Calculated properties

monoclinic BaTiN2 (barium titanium nitride) (P21/c) / r²SCAN / incompressibility: 76 GPa